{"compound": "RuAl", "space_group": "Pm-3m", "system": "free-standing 1.48 nm thick (110) film, 7 atomic layers", "method": "r²SCAN", "remark": "magnetic here, unlike the bulk, perhaps spuriously; functionals differ widely on its moments", "density of states at the Fermi level [states/(eV atom)]": 0.747}